DFT results

Crystal; Symmetry; Case; Theory; Remark; Result
3C-SiC; F-43m; Sr on C's site, charge +4, no free-carrier scattering, 1e20 defects/cm³; HSE06 (partly with r2SCAN force constants) + T-matrix and Boltzmann transport; "the same calculation in r2SCAN missed its lab check on dopants that give free carriers; the defect's scattering is probably a little low; from a small supercell, whose images affect the defect strongly; rough, as an atom is too loosely held to be harmonic"; "κL (300 K, boundary MFP 20 nm) 26.4 W/(m K); κL (300 K, boundary MFP 100 nm) 55.5 W/(m K); κL (300 K, boundary MFP 1000 nm) 98.8 W/(m K)"
wurtzite gallium nitride; -; Sr atom occupying a Ga lattice site (SrGa), charge -1, no free-carrier scattering, averaged over directions; PBEsol (partly with r2SCAN force constants) + T-matrix and Boltzmann transport; "the same calculation in r2SCAN missed its lab check on dopants that give free carriers; the defect's scattering is probably a little low; from a small supercell, whose images affect the defect strongly"; "κL at 300 K with 1 × 10¹⁷ defects/cm³ 224 W/(m K); 300 K lattice thermal conductivity at a defect density of 1E18 cm-3 217 W/(m K); 300 K lattice thermal conductivity at a defect density of 1E19 cm-3 180 W/(m K); phononic thermal conductivity at 300 K with 1 × 10²⁰ defects per cubic centimeter 95.6 W/(m K); κL at 300 K with 1 × 10²¹ defects/cm³ 30.8 W/(m K)"